Within DFT-PBE, the (10-10) surface of layered hexagonal AlN [P63/mmc] (11.5 Å film) is found to have a surface formation energy of 1.85 J/m^2. The (110) face of orthorhombic TiSnS4 [Imma, no. 74] (thickness t = 5.1 Å) was studied in DFT-PBE, where its nearest-neighbor distance averaged over all atoms equals 2.366 angstrom, its vertical distance between the film's topmost and bottommost nuclei equals 3.385 angstrom and its minimum interatomic distance equals 2.269 angstrom.